## F diffusion along the coincidence interface of Ru(0001) with Si-terminated 3C-SiC(111), surface cell ratio 4:3, misorientation 30°, ε1 = 1.4% and ε2 = 1.4% in SiC
RPBE results
remark: the same calculation in r2SCAN missed its lab check; an idealized interface
diffusion barrier of interstitial F along [2-1-10]: 0.80 eV
diffusion barrier of interstitial F along [01-10]: 0.80 eV